Simulation summary

DFT-PBEsol run on TaNb2Sb3 [Imm2, no. 44] finished: energy of formation = -0.15 eV per atom
DFT-r2SCAN run on Hf2Zr3NbN6 [P-6m2, no. 187] finished: energy of formation = -1.77 eV per atom
r²SCAN+D3(BJ) run on Ba2LaTaSe6 [R-3, no. 148] finished: energy of formation = -1.80 eV per atom
PET-OMat-S (machine-learned potential) run on In2GaP3 [R3, no. 146] finished: energy of formation = -0.27 eV per atom